- BeRbCl3 (Cmc21, No. 36), +2.4% uniaxial strain along [001]: r²SCAN+D3(BJ) lowest Γ-point phonon frequency excluding acoustic modes (imaginary reported as negative) 54.39 cm⁻¹, ⟨ε_∞⟩ 2.523, static refractive index n(0) averaged over directions 1.588
- SnCu2Te3 (Imm2, No. 44), +3% biaxial strain in the (010) plane: DFT (PBEsol) lowest Γ-point phonon frequency excluding acoustic modes (imaginary reported as negative) 47.30 cm⁻¹
- TiY3N4 (Pm): DFT (r2SCAN) lowest Γ-point phonon frequency excluding acoustic modes (imaginary reported as negative) 91.90 cm⁻¹
- SnHgCuNaSe4 (I-4, No. 82), -1.2% biaxial strain in the (110) plane: DFT (r2SCAN) lowest Γ-point phonon frequency excluding acoustic modes (imaginary reported as negative) 29.85 cm⁻¹
- MnFe2Si3 (Cmmm): DFT (r2SCAN) lowest Γ-point phonon frequency excluding acoustic modes (imaginary reported as negative) 218.9 cm⁻¹
- Ti2ZrHfSi2 (Cm, No. 8): DFT (PBEsol) lowest Γ-point phonon frequency excluding acoustic modes (imaginary reported as negative) 130.5 cm⁻¹, total EPC strength λ 0.231, mean free path of electrons at 300 K 7.718 nm
- SrHgSn (P63mc), +1% uniaxial strain along [0001]: DFT (PBEsol) lowest Γ-point phonon frequency excluding acoustic modes (imaginary reported as negative) 50.43 cm⁻¹
- pyrite-type SiO2 (Pa-3), at 1.5 GPa: PBE0 lowest Γ-point phonon frequency excluding acoustic modes (imaginary reported as negative) 345.6 cm⁻¹
- Pb3Ge3S2Se2Te2 (Cm): DFT (PBEsol) lowest Γ-point phonon frequency excluding acoustic modes (imaginary reported as negative) -46.33 cm⁻¹
- RbMgSbI6 (P312), at 4 GPa: hybrid DFT (HSE06) lowest Γ-point phonon frequency excluding acoustic modes (imaginary reported as negative) -25.00 cm⁻¹
- Cu3InY2 (P4mm, No. 99): PET-OMat-S (machine-learned potential) lowest Γ-point phonon frequency excluding acoustic modes (imaginary reported as negative) 68.20 cm⁻¹
- scheelite-type gadolinium vanadate: hybrid DFT (HSE06) lowest Γ-point phonon frequency excluding acoustic modes (imaginary reported as negative) 112.0 cm⁻¹
- MnCd2S3 (P63mc, No. 186): PET-OMat-S (machine-learned potential) (remark: not the ground state) lowest Γ-point phonon frequency excluding acoustic modes (imaginary reported as negative) 24.65 cm⁻¹
- Pt5Mn (Cmmm, No. 65): PET-OMat-S (machine-learned potential) lowest Γ-point phonon frequency excluding acoustic modes (imaginary reported as negative) 88.66 cm⁻¹
- PbFCl-type lanthanum fluoride sulfide: DFT (PBEsol) lowest Γ-point phonon frequency excluding acoustic modes (imaginary reported as negative) 90.07 cm⁻¹, average lattice thermal conductivity at 300 K 4.915 W m-1 K-1, basal-plane (⊥ c) lattice thermal conductivity at T = 300 K 5.064 W m-1 K-1, phonon thermal conductivity along the c-axis at 300 K 4.618 W m-1 K-1, average lattice thermal conductivity of the isotopically pure crystal at 300 K 4.921 W m-1 K-1
- AgPt5 (P4/mmm, No. 123): PET-OMat-S (machine-learned potential) lowest Γ-point phonon frequency excluding acoustic modes (imaginary reported as negative) 42.87 cm⁻¹